DFT results

1. Al (space group Fm-3m), Sb at a substitutional site: r²SCAN + defect scattering theory residual resistivity increase per at.% of defects, dilute limit 1.20 μΩ cm per at.%
2. PtSi (space group Pnma), B dopant on a Si site: r²SCAN + defect scattering theory (remark: not checked against measurements; the crystal distorts easily, so it may depend on the cell; may not be converged with the cell's size) direction-averaged residual resistivity per atomic percent in the dilute limit 10.7 μΩ cm per at.%
3. VSi2 (space group P6222), vacancy on the Si sublattice: RPBE + defect scattering theory (remark: not checked against measurements; only the initial slope, as a whole at.% may add far less) direction-averaged residual resistivity per atomic percent in the dilute limit 45.3 μΩ cm per at.%
4. AlCu (space group C2/m), Cu self-interstitial, angle between the a and c axes of 125°: PBEsol + defect scattering theory (remark: not checked against measurements) direction-averaged residual resistivity per atomic percent in the dilute limit 2.49 μΩ cm per at.%